Computed values

crystal & case & functional & remark & isotropic ¹⁷O hyperfine constant A$_{iso}$ [MHz] & A$_{dip}$(¹⁷O) (A∥ = A$_{iso}$ + 2A_dip) [MHz] \\
\hline
baddeleyite-type hafnium(IV) oxide & vanadium atom occupying a Hf lattice site, charge -2, spin 3/2, about C1 symmetry, nucleus: O with 2 Hf at 1.99 to 2.01 Å and 1 V at 2.09 Å, 2.09 Å from the atom with the most spin & r2SCAN on HSE06 geometries & in a test radical the isotropic part was over 25% off the all-electron value & 0.10 & 0.47 \\